HSE06 run on tetragonal ordered CdSe0.5Te0.5 (P4/nmm, tetragonal), (1 0 0) slab, film thickness 8.3 Å finished: VBM depth below vacuum = 5.34 eV
r2SCAN run on triclinic cesium tin zinc telluride (Cs2SnZn2Te4) (P-1, triclinic), neutral Sn(i), 27-site supercell, all Δμ = 0 relative to the elemental phases (remark: doubtful: it includes the strain energy of another functional's geometry) finished: defect formation enthalpy ΔHf = 2.37 eV
LDA run on tetragonal titanium ruthenium boride (Ti2RuB2) (P4/mbm, tetragonal), (1 0 0) slab, film thickness 11.6 Å (remark: doubtful: it includes the strain energy of another functional's geometry) finished: surface energy γ = 3.98 J/m2
vdW-DF run on CdZn2O3 (Cc), neutral O vacancy (site 2 of 3), 36-atom cell, from the pure elements (remark: doubtful: it includes the strain energy of another functional's geometry) finished: defect formation enthalpy ΔHf = 3.53 eV
PET-OMat-S (machine-learned potential) run on orthorhombic Li3PSe4 (Pmn21, orthorhombic) finished: mean atomic volume = 23.7 Å^3/atom
r2SCAN run on tetragonal calcium rhodium germanide (CaRh2Ge2) (I4/mmm, tetragonal), neutral V(Ge), cell size N_atoms = 25 finished: density of states within about 0.4 eV of the Fermi energy = 0.405 states/eV per atom
WC run on cubic WAl12 intermetallic (Im-3, cubic), Ti(Al), 8.33% Ti-doped finished: density of states within about 0.4 eV of the Fermi energy = 0.501 states/eV per atom
PBEsol run on rhombohedral Ag3Cu4 intermetallic (R3, rhombohedral) finished: density of states within about 0.4 eV of the Fermi energy = 0.288 states/eV per atom